DFT results

- Ca3BeN2O (space group P4/mmm, no. 123): r²SCAN effective mass of electrons 0.37 m0
- Ta5Pb (space group Cmmm, no. 65): PET-OMAD-S (machine-learned potential) K_0 176 GPa
- KCaAs (space group P4/nmm, no. 129): WC (remark: doubtful) hole effective mass m_h* harmonically averaged over directions 1.872 m0
- Mg2Zn4TeSSe4 (space group C2/m, no. 12), on the lattice of Mg2Cd4TeSSe4: PBEsol lowest optical-branch frequency at the BZ center (negative for an imaginary mode) -116.0 cm^-1
- Cd4Se3Te (space group R-3m): r²SCAN (remark: without LO-TO splitting) top zone-centre optical mode 164 cm^-1
- BaNa2La (space group P4/mmm, no. 123), on the lattice of BaCa2La: PBEsol calculated energy gap 0.00 eV
- In4NP2As (space group Pm, no. 6): MACE-MPA-0 (machine-learned potential) average volume per atom 23.9 A^3/atom
- MgZn2In2Se6 (space group P1, no. 1): GW (G0W0 from HSE06) calculated energy gap 2.36 eV
- ordered Ge0.125Si0.875C (space group P-4m2, no. 115): TASK calculated smallest valence-to-conduction band gap at the same k-point 1.960 eV
- BeCd2Hg2Te5 (space group P1, no. 1): HSE06 hole effective mass m_h* harmonically averaged over directions 0.194 m0, alloy formation enthalpy from the I-4 parent compounds BeCd4Te5 and BeHg4Te5 1.573 meV per atom
- Zr3GeO8 (space group P-43m): PBEsol polycrystalline Poisson's ratio ν (Hill average) 0.318, longitudinal wave velocity of the polycrystalline aggregate 7.685 km s⁻¹, transverse wave speed c_T in a polycrystalline solid 3.968 km s⁻¹, θ_D^el 600.1 K
- Hf2MoSiC4 (space group P3m1, no. 156): PET-OMAD-S (machine-learned potential) Hill-averaged shear modulus G_H 45.24 GPa, Young's modulus (Voigt–Reuss–Hill average) 125.2 GPa, elastic stiffness coefficient c11 245.5 GPa, elastic stiffness coefficient c12 130.5 GPa, elastic stiffness coefficient c13 143.7 GPa, elastic stiffness coefficient c33 289.4 GPa
- BaMgCu2 (space group C2/m, no. 12): r²SCAN a-axis lattice constant 7.861 Å, cell parameter along the b axis 4.541 Å, lattice parameter c 6.143 Å, theoretical density 4.826 g/cm^3, avg. NN distance r_NN 2.763 Å, mean bond length at the Mg site for 6-fold coordination 2.643 Å
- In2CoNiSb2 (space group R3m), +1% biaxial strain in the (10-10) plane, other dimensions held: N12 average DOS within approximately ±0.2 eV of the Fermi level 0.391 states/eV per atom, strain energy 2.425 meV per atom, ⟨σ_∥⟩ (tension positive) 2.112 GPa
- Zn3CdO4 (space group Pm-3m): LDA average DOS within approximately ±0.4 eV of the Fermi level 0.068 states/eV per atom
- CsKNa2Te2 (space group P4mm), +1.2% biaxial strain in the (110) plane: PBEsol average volume per atom 37.5 A^3/atom